formula & case & theory & shortest bond length Sn-Cl [Å] & longest bond length Sn-Cl [Å] & bond length Sn-O (to the surface) [Å] & height above the adsorbate-free surface's top heavy atom [Å] \\
\hline
silanol-terminated SiO2 (α-cristobalite, (101) face) with 4.9 single ≡Si–OH sites per nm² & Sn atom (bonded to 2 Cl, and to O of the surface) of intact adsorbed SnCl2, surface coverage 0.61 nm⁻² & r2SCAN+rVV10 & 2.42 & 2.44 & 2.31 & 2.2 \\